DFT results

Compound & Case & Theory & Remark & Result \\
\hline
amorphous Si₂₈B₂₄N₅₄C₈H₁₀ cell representing SiBCN with 8 at.% H & reaction B-N + H2 → B-H + H-N of one molecule with one B-N bond, at one 1.55 Å bond picked for a low transition state, with the attacked B bonded to 3 N, and the leaving N to 2 B and 1 Si at angles of 105° and 118° to the bond, with the molecule beside it, before it reacts & r²SCAN+rVV10 & the glass is a bond-switching model & B(attacked)–N(leaving) distance 1.55 Å; distance from the molecule-derived attacking H to the attacked B site 6.09 Å; H(attacking)–H(transferred) distance 0.75 Å; N(leaving)–H(transferred) distance 5.99 Å \\
a-BN with sp² hybridization & reaction B-N + HF → B-F + H-N of one molecule with one B-N bond, state: product, site: one 1.48 Å bond selected for low TS energy, attacked B neighbours: 3 N, leaving N neighbours: 3 B, angles to the bond at N: 102°, 143° & r²SCAN+rVV10 & the glass is a bond-switching model; other bonds change too & B(attacked)–N(leaving) distance 3.36 Å; distance of the molecule's fluorine atom from the attacked boron atom 1.34 Å; distance between the attacking molecule's fluorine and the transferring hydrogen 3.14 Å; N(leaving)–H(transferred) distance 1.01 Å \\